compound  system  method  remark  result
amorphous gallium zinc oxide with an atomic Ga:Zn ratio of 1:5  Zn atom (bonded to 4 O at 1.91 to 2.06 Å), quenched sample no. 5, free of defects  r2SCAN  such values missed their lab check; a learned potential made the glass  ⁶⁷Zn NQCC (C_Q) -21.6 MHz; η (EFG) 0.57
amorphous gallium zinc oxide with an atomic Ga:Zn ratio of 1:1  Zn atom (bonded to 4 O; 2.87 Å from the defect) at an O vacancy holding one H (charge -1; as H on metal; the missing O was bonded to 2 Ga and 1 Zn; nearest metals Ga at 1.9 Å, Zn at 2.1 Å, Ga at 2.6 Å, Zn at 3.0 Å and Zn at 3.1 Å)  LAK on r2SCAN geometries  such values missed their lab check; a learned potential made the glass; metals trap two of the electrons  ⁶⁷Zn NQCC (C_Q) -17.9 MHz
amorphous indium zinc oxide with an atomic In:Zn ratio of 1:5  Zn atom (with a share of the trapped electrons; neighbours O at 1.97, 2.00 and 2.07 Å; nearest metal Zn at 2.51 Å; 1.81 Å from the defect) at an O vacancy (charge 0; the missing O was bonded to 4 Zn; nearest metals Zn at 1.6 Å, Zn at 1.8 Å, Zn at 1.8 Å, Zn at 2.2 Å and Zn at 2.7 Å)  r2SCAN  such values missed their lab check; a learned potential made the glass; it may ionize in a larger cell  ⁶⁷Zn NQCC (C_Q) 10.0 MHz; η (EFG) 0.56
amorphous Ga-Zn oxide (Ga:Zn = 2:1)  Zn atom (bonded to 3 O; 3.04 Å from the defect) at interstitial H (charge +1; as a hydroxyl; nearest metals Ga at 2.3 Å, Ga at 2.4 Å, Ga at 2.6 Å, Zn at 2.6 Å and Zn at 3.0 Å)  r2SCAN  such values missed their lab check; a learned potential made the glass  ⁶⁷Zn NQCC (C_Q) 48.1 MHz; η (EFG) 0.65
amorphous In-Ga-Zn oxide (In:Ga:Zn = 1:3:6)  Zn atom (bonded to 3 O; to 4 O without the defect; 2.57 Å from the defect) at an O vacancy (charge 0; the missing O was bonded to 1 Ga and 3 Zn; nearest metals Zn at 1.4 Å, Ga at 1.6 Å, Zn at 2.4 Å, Zn at 2.6 Å and Zn at 3.3 Å)  HSE06 on r2SCAN geometries  such values missed their lab check; a learned potential made the glass; includes a lasting rearrangement of the glass  ⁶⁷Zn NQCC (C_Q) 37.4 MHz
amorphous multicomponent oxide with In, Ga and Zn cations in a mole ratio of 2:1:3  Zn atom (bonded to 4 O; 3.92 Å from the defect) at interstitial H (charge +1; as a hydroxyl; nearest metals In at 2.5 Å, In at 2.6 Å, Ga at 2.6 Å, Zn at 2.7 Å and In at 2.7 Å)  r2SCAN  such values missed their lab check; a learned potential made the glass  ⁶⁷Zn NQCC (C_Q) 16.4 MHz; η (EFG) 0.37
amorphous indium zinc oxide with an atomic In:Zn ratio of 1:2  Zn atom (bonded to 4 O at 1.92 to 2.19 Å), quenched sample no. 6, free of defects  r2SCAN  such values missed their lab check; a learned potential made the glass  ⁶⁷Zn NQCC (C_Q) -22.0 MHz; η (EFG) 0.74
amorphous gallium zinc oxide with an atomic Ga:Zn ratio of 1:2  Zn atom (bonded to 3 O; to 4 O without the defect; 1.85 Å from the defect) at an O vacancy with one H 3.9 Å away (charge -1; as H on metal; the missing O was bonded to 1 Ga and 3 Zn; the metals nearest to the vacant site are Zn at 1.5 Å, Zn at 1.6 Å, Zn at 1.8 Å, Zn at 2.0 Å and Zn at 3.3 Å)  HSE06 on r2SCAN geometries  such values missed their lab check; a learned potential made the glass; metals trap two of the electrons, and in HSE06 such forms are almost never as stable as charge +1; the sign means little, as η is near 1  ⁶⁷Zn NQCC (C_Q) -20.8 MHz
amorphous multicomponent oxide with In, Ga and Zn cations in a mole ratio of 5:1:6  Zn atom (with a share of the trapped electrons; neighbours O at 1.93, 2.08 and 2.13 Å; nearest metal Zn at 2.46 Å; 1.64 Å from the defect) at an O vacancy with one H 2.7 Å away (charge -1; as H on metal; the missing O was bonded to 1 In and 3 Zn; the metals nearest to the vacant site are Zn at 1.6 Å, Zn at 1.8 Å, In at 2.0 Å, Zn at 2.2 Å and Zn at 3.1 Å)  HSE06 on r2SCAN geometries  such values missed their lab check; a learned potential made the glass; it may ionize in a larger cell; metals trap two of the electrons, and in HSE06 such forms are almost never as stable as charge +1  ⁶⁷Zn NQCC (C_Q) -18.0 MHz; η (EFG) 0.81